Computed values

crystal  symmetry  case  theory  remark  result  measured
hexagonal AlCu3Nb2  No. 194  -  PBEsol  -  N(E) within ~0.4 eV of E_F 1.119 states/eV per atom; spin polarisation in the vicinity of the Fermi level -9.67 %; Hill shear modulus 66.84 GPa; Young's modulus (Voigt–Reuss–Hill average) 178.1 GPa; C11 252.9 GPa; C12 134.0 GPa  -
orthorhombic TiSi  No. 65  (100) face, 9.0 Å thick film  rVV10  -  calculated band-gap energy 0.0 eV  bulk TiSi (Pnma): band gap = 0 eV (metallic, no gap)
HfV2B6  P6/mmm  -  SevenNet-l3i5 (machine-learned potential)  -  ΔH_f -0.8 eV/atom  -
tetragonal ordered LaRh2Ga1.5Al0.5  No. 115  neutral missing Rh atom (site 3 of 3), 30-atom supercell  r2SCAN  -  N(E) within ~0.4 eV of E_F 0.538 states/eV per atom  -
tetragonal Rh2UGe2  No. 129  (100) face, 6.2 Å thick film  HSE06  not the ground state  vacuum work function 4.0 eV  -
orthorhombic ZnPt5Sc2  No. 55  (100) face, 5.6 Å thick film  HSEsol  doubtful: it includes the strain energy of another functional's geometry  γ_surf 2.2 J m⁻²  -
hexagonal In2NiIrMg4  No. 187  -  r2SCAN  -  ΔH_f -0.3 eV/atom  -
La5Ir2Zn5  C2/m  (100) surface, 5.7 Å film  BLYP  -  vacuum work function 1.4 eV  -
monoclinic NiInAg2F8  No. 10  -  r2SCAN  -  N(E) within ~0.4 eV of E_F 0.287 states/eV per atom; spin polarisation in the vicinity of the Fermi level 55.11 %; maximum local spin moment 1.565 μB  -
A15 Nb3Sn  Pm-3n  Ge substituting for Nb, 1 in 24  r2SCAN  -  unit-cell edge length a 5.303 Å; mean dopant–neighbour distance over the 14 closest atoms 3.112 Å; relative change in volume per atom -0.106 %  -
rhombohedral PtY2Te  No. 160  (11-20) face, 8.3 Å thick film  PBEsol  -  N(E) within ~0.2 eV of E_F 0.423 states/eV per atom  -
YPt2Pd3  C2/m  Ir substituting for Pt (next to 6 Pd and 6 Pt), 1 in 12  PBEsol  -  substitutional energy 0.4 eV  -
orthorhombic CaCs2ClI3  No. 71  -  r2SCAN  doubtful  hole effective mass (harmonic mean over directions) 1.599 mₑ  -
trigonal ordered Sc0.25In0.25Al0.5N  No. 156  neutral missing Al atom (site 1 of 4), 48-atom supercell  r2SCAN  doubtful: the cell, or its vacuum, may be too small for this result  greatest distance moved by any host atom 1.585 Å  -
α-OsP4  P21/c  Mn substituting for Os, 1 in 6  PBEsol  -  substitutional energy 0.6 eV  -
monoclinic HfCu2S3  No. 11  -  PBEsol  doubtful  m_e* 0.91 mₑ  -
β-Si3N4  No. 176  Ag replacing Si, 1 out of 18  GW (G0W0@r²SCAN)  -  calculated largest gap near E_F 3.635 eV; calculated highest occupied to lowest unoccupied eigenvalue gap 1.067 eV  undoped Si3N4 (amorphous): band gap = 5.0 eV (298 K)
triclinic WTa  No. 2  -  LDA  doubtful: it includes the strain energy of another functional's geometry  ΔH_f -0.1 eV/atom  -
PbTe3  P4/nmm  (100) surface, 8.9 Å film  HSE12  -  vacuum work function 4.6 eV  -
triclinic Sn2CuLa8  No. 2  In replacing Sn, 1 out of 6  r2SCAN  -  unit-cell edge length a 5.298 Å; lattice constant b 6.984 Å; lattice constant c 10.41 Å; relative change in volume per atom -0.042 %  -
monoclinic K4HClBr2  No. 10  O replacing Cl, 1 out of 4  HSE06  doubtful  substitutional energy 2.9 eV  -
tetragonal Al6Ni2Rh3Pt  No. 107  -  r²SCAN+rVV10  -  volume 13 A^3/atom  -
Hg3ZnS2Se2  Cmm2  -  HSE06  -  calculated largest gap near E_F 0.645 eV; calculated highest occupied to lowest unoccupied eigenvalue gap 0.645 eV  -
SiGe  P-6m2  Sn substituting for Ge (site 1 of 3), 1 in 24  PET-OMat-S (machine-learned potential)  -  substitutional energy 0.4 eV  -
monoclinic SnHgAg2OTe3  No. 8  -  r2SCAN  -  N(E) within ~0.4 eV of E_F 0.151 states/eV per atom  -
hexagonal Ni6ScP4  No. 187  neutral interstitial H atom, vs. pure elements, 33 atoms/cell  PBEsol  -  E_f 1.1 eV  -
BaInP  -  (100) film, about 8 Å thick (on the ordered crystal's own axes), with Sr for the outermost Ba  WC  doubtful  vacuum work function 3.3 eV  -
TiTaAlC  P-6m2  -  r2SCAN  -  unit-cell edge length a 3.055 Å; lattice constant c 13.86 Å  -
orthorhombic ZnCd2O3  No. 44  Sb replacing Cd, 1 out of 10  r²SCAN+SOC  -  substitutional energy 0.9 eV  -
cubic NiV3  No. 223  -  OFR2  -  N(E) within ~0.4 eV of E_F 1.329 states/eV per atom  -
monoclinic LaMgNaTeO6  No. 11  Nb replacing Te, 1 out of 4  r2SCAN  -  unit-cell edge length a 5.565 Å; lattice constant b 5.540 Å; lattice constant c 7.891 Å; mean dopant–neighbour distance over the 6 closest atoms 1.998 Å; relative change in volume per atom 0.772 %  -
Cu7Zn  Fm-3m  Au substituting for Zn, 1 in 4  PBEsol  -  N(E) within ~0.4 eV of E_F 0.293 states/eV per atom  -